DFT results

Formula & Space group & Case & Theory & Average volume per atom [Å^3/atom] \\
\hline
ZrNbMo2Si2 & Pmn21 & - & r2SCAN+D3(BJ)-ATM & 16.0 \\
Y2SnGe & Amm2, no. 38 & 3 + 3 superlattice & HSE06 hybrid DFT & 25.0 \\
Hg2SnGeAs2P2 & C2, no. 5 & 1 + 1 superlattice & r2SCAN meta-GGA & 25.4 \\
calcium zinc oxysulfide & P6_3mc, no. 186 & - & r2SCAN meta-GGA & 17.3 \\
niobium(IV) sulfide & P6_3/mmc, no. 194 & - & HSE06+D3(BJ) & 17.6 \\
Zn2HfSnO6 & R3, no. 146 & 1 + 1 superlattice & HSE06 hybrid DFT & 11.4 \\
CaCoAuSiGe & P-4m2, no. 115 & 4 + 4 superlattice & PET-OMat-S (machine-learned potential) & 17.9 \\
LiPd2 & Fd-3m & - & DFT (PBEsol) & 16.1 \\
AcHFI & R3m, no. 160 & - & r2SCAN+D3(BJ) & 23.2 \\
YSiGe & P6/mmm, no. 191 & 2 + 2 superlattice & r2SCAN meta-GGA & 20.4 \\
Zr2CN & P4/mmm, no. 123 & 1 + 1 superlattice & mBEEF & 12.4 \\
Hf4Pd & I4/mmm, no. 139 & - & DFT (PBEsol) & 19.8 \\
Cs2Cd2SbBi & P4mm & - & DFT (PBEsol) & 36.4 \\
ScAuCd & P4/mmm, no. 123 & - & DFT (PBEsol) & 19.0 \\
TaZn2Tl & P4/mmm & - & SevenNet-l3i5 (machine-learned potential) & 17.5 \\
Ag2ScAlO4 & P2/c & 2 + 2 superlattice & DFT (PBEsol) & 12.2 \\
Ta4Mn3Fe & Pmmm & - & DFT (PBEsol) & 13.8 \\
K2ScInO4 & P-3m1, no. 164 & 1 + 1 superlattice & r2SCAN meta-GGA & 14.1 \\
VCoSiGe & P2_1/m, no. 11 & 2 + 2 superlattice & DFT (PBEsol) & 12.6 \\
MnFe2Ge & P4/mmm, no. 123 & - & DFT (PBEsol) & 11.6 \\
CdSc2O & R-3m, no. 166 & - & DFT (PBEsol) & 16.2 \\
Nb4Cr2IrRh & P4/mmm, no. 123 & 2 + 2 superlattice & MACE-MPA-0 (machine-learned potential) & 15.6 \\
Ti4Sn2CP & P-6m2, no. 187 & 2 + 2 superlattice & r2SCAN meta-GGA & 16.4 \\
BaSrAt4 & P-3m1, no. 164 & 1 + 1 superlattice & r2SCAN+D3(BJ) & 51.8 \\